Computed values

crystal & space group & system & measured & functional & remark & low-frequency dielectric constant \\
\hline
YLuPAsO8 & I-4m2 & - & - & PBEsol & - & 9.9 \\
Ba$_{2}$ZrPbO$_{6}$ & Fm$\bar{3}$m & - & - & PBEsol & - & 50.5 \\
InGaSSe$_{2}$ & Cc & - & - & PBEsol & - & 8.7 \\
ordered Ba$_{0.5}$Ca$_{0.5}$Se & P6$_{3}$/mmc & on the lattice of BaCaS2 & - & r2SCAN & - & 9.7 \\
cotunnite HfO2 & Pnma & +2.4% biaxial strain in the (001) plane & HfO2 (phase not stated): static permittivity = 25 (gate dielectric) & r2SCAN & - & 34.1 \\
Cs$_{3}$LaIn$_{2}$S$_{6}$ & Cm & - & - & PBEsol & - & 15.0 \\
HfAuGa & F-43m & - & - & PBEsol & doubtful & 23.2 \\
potassium tellurite (K$_{2}$TeO$_{3}$) & P321 & - & - & r2SCAN & - & 6.8 \\